Calculated properties

compound & space group & system & method & result \\
\hline
(10$\bar{1}$0)-oriented hexagonal lanthanum ruthenium phosphide La$_5$Ru$_{19}$P$_{12}$ surface & P$\bar{6}$2m & - & r2SCAN & r²SCAN adsorption energy of H -0.99 eV \\
(2 0 $\bar{1}$)-oriented monoclinic Fe-Co-Ga compound Fe$_3$CoGa surface & Cm & slab: large & r2SCAN & r²SCAN adsorption energy of H -0.76 eV; r²SCAN adsorption energy of N -1.01 eV; r2SCAN-calculated ΔΔE_ads(H − N) 0.248 eV \\
La3Ni4Ga4 & I-43m & (211) surface & r2SCAN & r²SCAN adsorption energy of H -1.06 eV; E$_{ads}$ of CO (r2SCAN) -2.455 eV; r²SCAN adsorption energy difference ΔE_H − ΔE_CO 1.40 eV \\
(0001)-oriented trigonal Pt-Cu compound Pt$_2$Cu surface & P$\bar{3}$m1 & slab: large & r2SCAN & r²SCAN adsorption energy of H -0.38 eV; E$_{ads}$ of OOH (r2SCAN) 4.302 eV; r²SCAN adsorption energy difference ΔE_H − ΔE_OOH -4.69 eV \\
(1 1 4)-oriented tetragonal yttrium palladium phosphide Y$_2$Pd$_4$P$_3$ surface & I$\bar{4}$m2 & - & r2SCAN & r²SCAN adsorption energy of H -0.52 eV; r²SCAN adsorption energy of S -1.694 eV; r2SCAN-calculated ΔΔE_ads(H − S) 1.17 eV \\
(1 3 1)-oriented orthorhombic Mg-Pt-Ag compound MgPt$_4$Ag surface & Cmmm & - & r2SCAN & r²SCAN adsorption energy of H -0.63 eV; E$_{ads}$ of CH$_3$ (r2SCAN) 0.49 eV; r²SCAN adsorption energy difference ΔE_H − ΔE_CH$_3$ -1.12 eV \\
(0 1 2)-oriented monoclinic molybdenum manganese boride MoMn$_3$B$_4$ surface & Pm & - & r2SCAN & r²SCAN adsorption energy of H -0.62 eV \\
NbRh & P4/mmm & (101) surface & r2SCAN & r²SCAN adsorption energy of H -0.89 eV; r²SCAN adsorption energy of N -2.11 eV; r2SCAN-calculated ΔΔE_ads(H − N) 1.218 eV \\
(1 1 0)-oriented monoclinic Ba-Pt-Ga compound BaPt$_2$Ga$_2$ surface & P2$_1$/c & - & r2SCAN & r²SCAN adsorption energy of H -0.36 eV; r²SCAN adsorption energy of S -1.698 eV; r2SCAN-calculated ΔΔE_ads(H − S) 1.34 eV \\
Ce2Ni4AlSi3 & P-4m2 & (112) surface & r2SCAN & r²SCAN adsorption energy of H -0.74 eV; r²SCAN adsorption energy of S -2.48 eV; r2SCAN-calculated ΔΔE_ads(H − S) 1.74 eV \\
(0 0 1)-oriented tetragonal lanthanum manganese phosphide LaMn$_2$P$_2$ surface & I4/mmm & - & r2SCAN & r²SCAN adsorption energy of H -0.98 eV; r²SCAN adsorption energy of O -2.87 eV; r2SCAN-calculated ΔΔE_ads(H − O) 1.89 eV \\
(0 1 0)-oriented orthorhombic hafnium mercury carbide Hf$_3$HgC surface & Cmcm & - & r2SCAN & r²SCAN adsorption energy of H -1.18 eV \\
(0001)-oriented μ-Fe$_7$Nb$_6$ surface & - & - & r2SCAN & r²SCAN adsorption energy of H -0.94 eV; E$_{ads}$ of OH (r2SCAN) -1.95 eV; r²SCAN adsorption energy difference ΔE_H − ΔE_OH 1.01 eV \\
(2 2 1)-oriented orthorhombic Ti-Hg compound Ti$_5$Hg$_3$ surface & Cmmm & slab: large & r2SCAN & r²SCAN adsorption energy of H -1.25 eV \\
(1 1 0)-oriented tetragonal niobium sulfide Nb$_5$S$_4$ surface & I4/m & - & r2SCAN & r²SCAN adsorption energy of H -0.14 eV \\
(0001)-oriented rhombohedral Hf$_2$PSe$_2$ surface & R$\bar{3}$m & - & r2SCAN & r²SCAN adsorption energy of H 1.14 eV \\